DFT results

| compound | symmetry | case | theory | remark | result | experiment |
|---|---|---|---|---|---|---|
| orthorhombic CoCrNb | Imma, no. 74 | at a pressure of 6 GPa | r2SCAN+rVV10 | - | DOS near E_F (about ±0.2 eV) 1.210 states/eV per atom | - |
| monoclinic Ga₂O₃ | - | uniaxially strained by -2.4% along [100] | GFN1-xTB (tight binding) | - | strain energy per atom 1.999 meV per atom; uniaxial stress σ (positive in tension) -2.422 GPa | - |
| orthorhombic In₆PSb₅ | C222, no. 21 | - | PET-MAD-S 1.6 (machine-learned potential) | - | V/N 33.2 Å^3/atom | - |
| sudovikovite (PtSe₂) | - | under +2.25% shear between [112̄0] and [0001] | optB88-vdW | without LO-TO splitting | highest optical phonon frequency at Γ 216 cm-1 | - |
| orthorhombic Co₂WTa₃ | Fmm2, no. 42 | - | EAM (force field) | without LO-TO splitting | highest optical phonon frequency at Γ 316 cm-1 | - |
| Cu3Au-type MnNi₃ | - | at the lattice parameters of Ni₃Pd | DFT (LDA) | without LO-TO splitting | highest optical phonon frequency at Γ 260 cm-1 | - |
| cubic PdRhAs | F4̄3m, no. 216 | - | PET-OMat-S (machine-learned potential) | without LO-TO splitting | highest optical phonon frequency at Γ 208 cm-1 | - |
| tetragonal Pd₅YTe | P4/mmm, no. 123 | - | WC | - | V/N 18.1 Å^3/atom | - |
| L12 Mn3Ge | Pm-3m | -2% biaxial strain in the (001) plane | optB86b-vdW | - | net spin moment 1.26 μB/atom | unstrained Mn3Ge (D0_22, I4/mmm): saturation moment per atom 0.23 μB (298 K, composition Mn3.4Ge) |
| hexagonal Zn₅Ba | P6/mmm, no. 191 | - | LDA (VWN) | - | DOS near E_F (about ±0.2 eV) 0.478 states/eV per atom | - |
| rhombohedral SrGeF₆ | R3̄m, no. 166 | - | DFT (r2SCAN) | - | directionally averaged hole effective mass (harmonic mean) 2.781 m_e | - |
| tetragonal PbSi₇C₈ | P4̄m2, no. 115 | - | GFN1-xTB (tight binding) | - | conduction-band effective mass 0.50 m_e | - |